Computed values

| Formula | Symmetry | Case | Functional | Remark | Result |
|---|---|---|---|---|---|
| vacancy-ordered double perovskite Rb2TeBr6 | Fm-3m, No. 225 | hole carriers | HSE06 + SOC | - | Seebeck coefficient S at T = 900 K and doping concentration 1e+18 cm⁻³ 750 μV/K; Seebeck coefficient S at T = 900 K and doping concentration 1e+19 cm⁻³ 552 μV/K; Seebeck coefficient S at T = 900 K and doping concentration 1e+20 cm⁻³ 353 μV/K; Seebeck coefficient S at T = 900 K and doping concentration 1e+21 cm⁻³ 147 μV/K |
| InMgF3 | C2/m, No. 12 | hole carriers | r2SCAN + SOC | - | Seebeck coefficient S at T = 900 K and doping concentration 1e+18 cm⁻³ 777 μV/K; Seebeck coefficient S at T = 900 K and doping concentration 1e+19 cm⁻³ 578 μV/K; Seebeck coefficient S at T = 900 K and doping concentration 1e+20 cm⁻³ 380 μV/K; Seebeck coefficient S at T = 900 K and doping concentration 1e+21 cm⁻³ 184 μV/K |
| Cu2BaF8 | C2, No. 5 | electrons as charge carriers | r2SCAN + SOC | The undoped crystal's own electrons and holes change the coefficient by 10 μV/K or more up to 10¹⁹ per cm³ at 900 K, and the second set's often at heavier doping and lower temperature too. Those values hang on the gap, and on giving electrons and holes the same relaxation time. r2SCAN usually makes a gap too narrow. HSE06 gives these bands a gap of 3.42 eV; The electrons are so heavy that they may hop rather than move in bands, which the calculation assumes | Seebeck coefficient S at T = 900 K and doping concentration 1e+18 cm⁻³ -42 μV/K; Seebeck coefficient S at T = 900 K and doping concentration 1e+19 cm⁻³ -602 μV/K; Seebeck coefficient S at T = 900 K and doping concentration 1e+20 cm⁻³ -452 μV/K; Seebeck coefficient S at T = 900 K and doping concentration 1e+21 cm⁻³ -252 μV/K |
| α-P3N5 | C2/c, No. 15 | electrons as charge carriers | r2SCAN + SOC | - | Seebeck coefficient S at T = 900 K and doping concentration 1e+18 cm⁻³ -724 μV/K; Seebeck coefficient S at T = 900 K and doping concentration 1e+19 cm⁻³ -526 μV/K; Seebeck coefficient S at T = 900 K and doping concentration 1e+20 cm⁻³ -328 μV/K; Seebeck coefficient S at T = 900 K and doping concentration 1e+21 cm⁻³ -133 μV/K |
| CuDyOSe | P4/nmm, No. 129 | electrons as charge carriers | r2SCAN + SOC | - | Seebeck coefficient S at T = 900 K and doping concentration 1e+18 cm⁻³ -483 μV/K; Seebeck coefficient S at T = 900 K and doping concentration 1e+19 cm⁻³ -290 μV/K; Seebeck coefficient S at T = 900 K and doping concentration 1e+20 cm⁻³ -135 μV/K |
| HgNO4H | P21/c, No. 14 | hole carriers | r2SCAN + SOC | The holes are so heavy that they may hop rather than move in bands, which the calculation assumes | Seebeck coefficient S at T = 900 K and doping concentration 1e+18 cm⁻³ 865 μV/K; Seebeck coefficient S at T = 900 K and doping concentration 1e+19 cm⁻³ 667 μV/K; Seebeck coefficient S at T = 900 K and doping concentration 1e+20 cm⁻³ 468 μV/K; Seebeck coefficient S at T = 900 K and doping concentration 1e+21 cm⁻³ 270 μV/K |
| Cu2Sr2O5 | Pbam, No. 55 | electrons as charge carriers | HSE06 + SOC | - | Seebeck coefficient S at T = 900 K and doping concentration 1e+18 cm⁻³ -174 μV/K; Seebeck coefficient S at T = 900 K and doping concentration 1e+19 cm⁻³ -196 μV/K; Seebeck coefficient S at T = 900 K and doping concentration 1e+20 cm⁻³ -221 μV/K; Seebeck coefficient S at T = 900 K and doping concentration 1e+21 cm⁻³ -89 μV/K |
| CaSi7N10 | Pc, No. 7 | hole carriers | r2SCAN + SOC | - | Seebeck coefficient S at T = 900 K and doping concentration 1e+18 cm⁻³ 804 μV/K; Seebeck coefficient S at T = 900 K and doping concentration 1e+19 cm⁻³ 605 μV/K; Seebeck coefficient S at T = 900 K and doping concentration 1e+20 cm⁻³ 407 μV/K; Seebeck coefficient S at T = 900 K and doping concentration 1e+21 cm⁻³ 212 μV/K |
| cubic perovskite PbRbF3 | Pm-3m, No. 221 | hole carriers | r2SCAN + SOC | - | Seebeck coefficient S at T = 900 K and doping concentration 1e+18 cm⁻³ 504 μV/K; Seebeck coefficient S at T = 900 K and doping concentration 1e+19 cm⁻³ 308 μV/K; Seebeck coefficient S at T = 900 K and doping concentration 1e+20 cm⁻³ 136 μV/K |
| TaAlPtO6 | P42nm, No. 102 | electrons as charge carriers | r2SCAN + SOC | - | Seebeck coefficient S at T = 900 K and doping concentration 1e+18 cm⁻³ -652 μV/K; Seebeck coefficient S at T = 900 K and doping concentration 1e+19 cm⁻³ -456 μV/K; Seebeck coefficient S at T = 900 K and doping concentration 1e+20 cm⁻³ -276 μV/K; Seebeck coefficient S at T = 900 K and doping concentration 1e+21 cm⁻³ -153 μV/K |
| MgZn2As2O8 | P21/c, No. 14 | electrons as charge carriers | r2SCAN + SOC | - | Seebeck coefficient S at T = 900 K and doping concentration 1e+18 cm⁻³ -517 μV/K; Seebeck coefficient S at T = 900 K and doping concentration 1e+19 cm⁻³ -320 μV/K; Seebeck coefficient S at T = 900 K and doping concentration 1e+20 cm⁻³ -142 μV/K |
| Na3RhH6 | Pnma | holes | r2SCAN + SOC | The holes are so heavy that they may hop rather than move in bands, which the calculation assumes | Seebeck coefficient S at T = 900 K and doping concentration 1e+18 cm⁻³ 927 μV/K; Seebeck coefficient S at T = 900 K and doping concentration 1e+19 cm⁻³ 731 μV/K; Seebeck coefficient S at T = 900 K and doping concentration 1e+20 cm⁻³ 533 μV/K; Seebeck coefficient S at T = 900 K and doping concentration 1e+21 cm⁻³ 338 μV/K |